Calculated properties

At the SCAN level, the P_N[0] defect (site 3 of 3) in Ga5AlN5P in R3, rhombohedral (relative to the pure elements, supercell of 24 atoms) (remark: doubtful: it includes the strain energy of another functional's geometry) shows an E_f of 2.7 eV.
According to DFT (PBEsol), YLu3Hf8Zr4 in P-6m2 has a crystal density of 10.84 g/cc, a mean nearest-neighbor separation of 3.126 angstrom, a unit-cell parameter a of 6.453 angstrom, a lattice constant c of 10.22 angstrom, an average bond length from Lu to its 12 closest atoms of 3.226 angstrom and an average bond length from Y to its 12 closest atoms of 3.232 angstrom.
At the AM05 level, the (101) surface of tetragonal WSi2 in I4/mmm (6.0 Å film) shows a vacuum work function of 4.9 eV. In the lab, WSi2 (I4/mmm) shows a work function of 4.7 eV (approximate mid-value of reported values).
According to BLYP, the V_O[0] defect (3-fold site) in MgTiO3 in C2/m, monoclinic (30-atom host supercell) has a total magnetic moment per cell of 2 μB and a maximum local spin moment of 0.742 μB.